DFT results

LAK on r²SCAN geometries gives an O atom (bonded to 2 In and 1 Ga; 3.48 Å from the defect) at interstitial H (charge -1; as a hydroxyl; nearest metals Ga at 2.5 Å, In at 2.6 Å, In at 2.9 Å, Ga at 2.9 Å and In at 3.0 Å) in amorphous InGaZnO4 of low density (5.24 g/cm³) (remark: such values missed their lab check; a learned potential made the glass; metals trap two of the electrons, and in HSE06 such forms are almost never as stable as charge +1; includes a lasting rearrangement of the glass) a quadrupole coupling C_Q of ¹⁷O of 4.99 MHz.

DFT (r2SCAN) gives an O atom (bonded to 1 Ga and 2 Zn; 3.19 Å from the defect) at an O vacancy (charge +2; the missing O was bonded to 1 Ga and 3 Zn; nearest metals Zn at 2.1 Å, Zn at 2.2 Å, Zn at 2.3 Å, Ga at 2.4 Å and Zn at 3.5 Å) in amorphous Ga-Zn oxide (Ga:Zn = 1:5) (remark: such values missed their lab check; a learned potential made the glass; includes a lasting rearrangement of the glass) a quadrupole coupling C_Q of ¹⁷O of 4.82 MHz and a field-gradient asymmetry η of 0.83.